Simulation summary

The band of the Ge-H stretch of GeH2 bonded to two Si (the higher in wavenumber of 2 such; one mode per cell) at the reacting site before the step Cl* + H* → HCl(g) (with one atom from each of two neighbouring top atoms that aren't dimerised (SiH-Cl and GeH-H); each site atom also has an outer H) on otherwise hydrogen-saturated 2×1 silicon (001) surface (2.4 nm² cell) was studied in r2SCAN+rVV10, where its vibrational frequency in the harmonic approximation equals 2153 1/cm, its anharmonicity-corrected wavenumber (Morse model) equals 2076 1/cm and its harmonic wavenumber with deuterium substituted for hydrogen equals 1533 1/cm.

The carbon–fluorine complex (C_Si–F_O) in α-quartz O2Si (charge -1, C1 symmetry, local vibrational mode: the highest of 3, in a phonon gap) was studied in DFT-r2SCAN (remark: its lab check passed, but had no case like this), where its vibrational frequency in the harmonic approximation equals 992 1/cm and its ω_harm (¹²C → ¹³C at the defect's C) equals 988 1/cm.